We ran DD-r2SCAN on an interstitial nickel atom complexed with substitutional indium in Si (net spin 0 μB at charge +1 and 1 μB at charge 0) (remark: such values missed their lab check) and found that its vertical emission energy for recombination of a conduction band electron with the defect in charge state +1 is 0.92 eV, its E_opt (vertical), electron photoionization to the conduction band from charge 0 is 1.08 eV, its Eem^vert (h⁺ capture, initial q = 0) is 0.07 eV and its optical ionization energy (vertical) for hole detrapping from charge +1 is 0.22 eV.
We ran DD-r2SCAN on iridium on the silicon site in zinc blende SiGe (an ordered alloy, net spin 1 μB at charge 0 and 0 μB at charge -1) (remark: the same atoms are lower as another defect; the spin is unsure; such values missed their lab check) and found that its vertical emission energy for recombination of a conduction band electron with the defect in charge state 0 is 0.08 eV, its E_opt (vertical), electron photoionization to the conduction band from charge -1 is 0.41 eV, its Eem^vert (h⁺ capture, initial q = -1) is 0.68 eV and its optical ionization energy (vertical) for hole detrapping from charge 0 is 1.02 eV.
We ran DD-r2SCAN on carbon on the oxygen site in monoclinic ZrO2 in P2_1/c (on the O site with 3 Zr neighbours at a mean 2.09 Å, net spin 0 μB at charge +4 and 1 μB at charge +3) (remark: it has rearranged away from the named sites; such values missed their lab check) and found that its vertical emission energy for recombination of a conduction band electron with the defect in charge state +4 is 1.85 eV and its E_opt (vertical), electron photoionization to the conduction band from charge +3 is 4.46 eV.
We ran DD-r2SCAN on an oxygen–hafnium divacancy in monoclinic HfO2 in P2_1/c (on the O site with 3 Hf neighbours at a mean 2.08 Å, net spin 1 μB at charge -1 and 0 μB at charge -2) (remark: one charge is never the lowest (negative U); such values missed their lab check) and found that its vertical emission energy for recombination of a conduction band electron with the defect in charge state -1 is 2.85 eV and its E_opt (vertical), electron photoionization to the conduction band from charge -2 is 6.03 eV.
When As on Si's site next to C on O's site in alpha-quartz SiO2 in P3221 (net spin 1 μB at charge 0 and 0 μB at charge -1) is calculated with HISS (remark: it has rearranged away from the named sites; such values missed their lab check), the vertical emission energy for recombination of a conduction band electron with the defect in charge state 0 is 1.64 eV, the E_opt (vertical), electron photoionization to the conduction band from charge -1 is 4.18 eV, the Eem^vert (h⁺ capture, initial q = -1) is 4.79 eV and the optical ionization energy (vertical) for hole detrapping from charge 0 is 7.33 eV.
When cadmium on the gallium site complexed with calcium on the gallium site in GaN (net spin 1 μB at charge -1 and 0 μB at charge -2, in a metastable form at charge -2) is calculated with HISS (remark: the pair isn't bound at some charges; such values missed their lab check), the vertical emission energy for recombination of a conduction band electron with the defect in charge state -1 is 1.66 eV, the E_opt (vertical), electron photoionization to the conduction band from charge -2 is 2.96 eV, the Eem^vert (h⁺ capture, initial q = -2) is 1.10 eV and the optical ionization energy (vertical) for hole detrapping from charge -1 is 2.40 eV.
We ran HISS on Ca on Sn's site in rutile SnO2 in P42/mnm (net spin 2 μB at charge +2 and 3 μB at charge +1, in a metastable form at charge +2) (remark: may be a broken-symmetry spin state; the spin is unsure; such values missed their lab check) and found that its vertical emission energy for recombination of a conduction band electron with the defect in charge state +2 is 2.02 eV and its optical ionization energy (vertical) for hole detrapping from charge +2 is 2.03 eV.
When Cl on C's site next to interstitial F in 4H-SiC in P63mc (on the quasi-cubic site of C, net spin 0 μB at charge +2 and 1 μB at charge +1) is calculated with DFT-HSE06 (remark: such energies were too low in their lab check), the vertical emission energy for recombination of a conduction band electron with the defect in charge state +2 is 0.54 eV, the E_opt (vertical), electron photoionization to the conduction band from charge +1 is 1.51 eV, the Eem^vert (h⁺ capture, initial q = +1) is 1.63 eV and the optical ionization energy (vertical) for hole detrapping from charge +2 is 2.60 eV.
When titanium on the cadmium site in CdTe (net spin 1 μB at charge +1 and 2 μB at charge 0) is calculated with DD-r2SCAN (remark: such values missed their lab check), the vertical emission energy for recombination of a conduction band electron with the defect in charge state +1 is 0.74 eV, the E_opt (vertical), electron photoionization to the conduction band from charge 0 is 1.26 eV, the Eem^vert (h⁺ capture, initial q = 0) is 0.54 eV and the optical ionization energy (vertical) for hole detrapping from charge +1 is 1.06 eV.
When indium on the aluminum site in α-Al2O3 in R-3c (net spin 1 μB at charge +1 and 0 μB at charge 0) is calculated with DFT-r2SCAN (remark: one charge would lose its carrier to a band; depends on the cell's size; such energies were too low in their lab check), the vertical emission energy for recombination of a conduction band electron with the defect in charge state +1 is 6.78 eV and the optical ionization energy (vertical) for hole detrapping from charge +1 is 0.37 eV.
We ran DFT-HSE06 on an oxygen self-interstitial complexed with an interstitial hydrogen atom in β-Ga2O3 (net spin 1 μB at charge 0 and 0 μB at charge -1, in a metastable form at charge 0) (remark: one charge is never the lowest (negative U); the host also self-traps holes; such energies were too low in their lab check) and found that its Eem^vert (h⁺ capture, initial q = -1) is 0.33 eV and its optical ionization energy (vertical) for hole detrapping from charge 0 is 4.14 eV.
When bismuth on the yttrium site in C-type Y2O3 (on the Y site with 6 O neighbours at a mean 2.28 Å, net spin 1 μB at charge -1 and 0 μB at charge -2, in a metastable form at charge -1) is calculated with DFT-r2SCAN (remark: one charge is never the lowest (negative U); the host also self-traps holes; such energies were too low in their lab check), the Eem^vert (h⁺ capture, initial q = -2) is 2.67 eV.
We ran DFT-r2SCAN on substitutional indium in diamond (C) (net spin 1 μB at charge 0 and 0 μB at charge -1) (remark: such energies were too low in their lab check) and found that its vertical emission energy for recombination of a conduction band electron with the defect in charge state 0 is 2.93 eV, its E_opt (vertical), electron photoionization to the conduction band from charge -1 is 3.18 eV, its Eem^vert (h⁺ capture, initial q = -1) is 1.18 eV and its optical ionization energy (vertical) for hole detrapping from charge 0 is 1.43 eV.
When an aluminum-site vacancy in rhombohedral perovskite LaAlO3 (net spin 2 μB at charge +1 and 1 μB at charge 0, in a metastable form at charge 0) is calculated with DFT-r2SCAN (remark: the same atoms are lower as another defect; such energies were too low in their lab check), the vertical emission energy for recombination of a conduction band electron with the defect in charge state +1 is 3.30 eV and the optical ionization energy (vertical) for hole detrapping from charge +1 is 1.09 eV.
We ran DFT-HSE06 on manganese on the magnesium site in MgO (net spin 3 μB at charge +2 and 4 μB at charge +1) (remark: such energies were too low in their lab check) and found that its vertical emission energy for recombination of a conduction band electron with the defect in charge state +2 is 3.21 eV, its E_opt (vertical), electron photoionization to the conduction band from charge +1 is 6.40 eV, its Eem^vert (h⁺ capture, initial q = +1) is 0.14 eV and its optical ionization energy (vertical) for hole detrapping from charge +2 is 3.33 eV.
When a nitrogen-site vacancy complexed with carbon on the silicon site in β-Si3N4 (on the N site with 3 Si neighbours at a mean 1.74 Å, net spin 0 μB at charge -1 and 1 μB at charge -2, in a metastable form at charge -1) is calculated with DFT-HSE06 (remark: such energies were too low in their lab check), the vertical emission energy for recombination of a conduction band electron with the defect in charge state -1 is 1.07 eV, the E_opt (vertical), electron photoionization to the conduction band from charge -2 is 2.79 eV, the Eem^vert (h⁺ capture, initial q = -2) is 2.97 eV and the optical ionization energy (vertical) for hole detrapping from charge -1 is 4.70 eV.
When nitrogen on the oxygen site in hexagonal La2O3 (net spin 1 μB at charge 0 and 0 μB at charge -1) is calculated with DD-r2SCAN (remark: the host also self-traps holes; such values missed their lab check), the Eem^vert (h⁺ capture, initial q = -1) is 2.01 eV and the optical ionization energy (vertical) for hole detrapping from charge 0 is 3.80 eV.
When antimony on the nitrogen site in AlN (net spin 1 μB at charge +1 and 0 μB at charge 0) is calculated with DFT-HSE06 (remark: such energies were too low in their lab check), the vertical emission energy for recombination of a conduction band electron with the defect in charge state +1 is 2.85 eV, the E_opt (vertical), electron photoionization to the conduction band from charge 0 is 4.33 eV, the Eem^vert (h⁺ capture, initial q = 0) is 1.26 eV and the optical ionization energy (vertical) for hole detrapping from charge +1 is 2.74 eV.
We ran DFT-HSE06 on manganese on the titanium site in anatase TiO2 (net spin 3 μB at charge 0 and 4 μB at charge -1) (remark: such energies were too low in their lab check) and found that its vertical emission energy for recombination of a conduction band electron with the defect in charge state 0 is 0.26 eV and its E_opt (vertical), electron photoionization to the conduction band from charge -1 is 2.50 eV.